DFT results

monoclinic KGaSe$_{2}$ (C2/c, No. 15) by PET-OMat-S (machine-learned potential) -> formation energy per atom -0.94 eV/atom
Mg2La8In (C2/m) by r2SCAN meta-GGA -> formation energy per atom -0.16 eV/atom
monoclinic Bi$_{2}$In$_{2}$GaSbSe$_{9}$ (Cm, No. 8) by r²SCAN+D3(BJ) -> formation energy per atom -0.50 eV/atom
monoclinic MgCdZn$_{2}$Se$_{3}$S (Cm, No. 8) by MACE-MPA-0 (machine-learned potential) -> formation energy per atom -0.84 eV/atom
Sc7Sn2Te2 (Imm2) by PET-OMat-S (machine-learned potential) -> formation energy per atom -0.72 eV/atom
monoclinic SrCuCrS$_{3}$ (P2$_{1}$/m, No. 11) by HSE06 hybrid DFT -> formation energy per atom -1.29 eV/atom
orthorhombic Zr$_{2}$MoSi$_{6}$ (C222, No. 21) by PET-OMat-S (machine-learned potential) -> formation energy per atom -0.48 eV/atom
YbZnSn (P63mc) by r²SCAN+SOC (remark: doubtful: it includes the strain energy of another functional's geometry) -> formation energy per atom -0.60 eV/atom
tetragonal La$_{4}$SnPbGe$_{4}$ (P4/m, No. 83) by HSE06 hybrid DFT (remark: doubtful: it includes the strain energy of another functional's geometry) -> formation energy per atom -0.88 eV/atom
tetragonal SrCaMg$_{6}$ (P4/mmm, No. 123) by MS1 (remark: doubtful: it includes the strain energy of another functional's geometry) -> formation energy per atom 0.00 eV/atom
tetragonal IrCuO$_{4}$ (I4$_{1}$md, No. 109) by MACE-MPA-0 (machine-learned potential) -> formation energy per atom -0.75 eV/atom
hexagonal Sc$_{3}$RhIn$_{3}$Sn$_{2}$ (P$\bar{6}$2m, No. 189) by DFT (PBEsol) -> formation energy per atom -0.58 eV/atom
La2SiO5 (P21/c) by vdW-DF (remark: doubtful: it includes the strain energy of another functional's geometry) -> formation energy per atom -3.44 eV/atom
tetragonal CaAu$_{4}$P$_{2}$ (P4$_{2}$/mnm, No. 136) by r2SCAN meta-GGA (remark: doubtful: the cell's symmetry or starting geometry may have kept it from a lower structure) -> formation energy per atom -0.34 eV/atom
orthorhombic Cd$_{2}$GeAs$_{4}$ (Pnma, No. 62) by DFT-LDA (remark: doubtful: it includes the strain energy of another functional's geometry) -> formation energy per atom -0.02 eV/atom
monoclinic La$_{2}$Zn$_{3}$Ag$_{5}$ (C2, No. 5) by HSE06 hybrid DFT (remark: doubtful: it includes the strain energy of another functional's geometry) -> formation energy per atom -0.20 eV/atom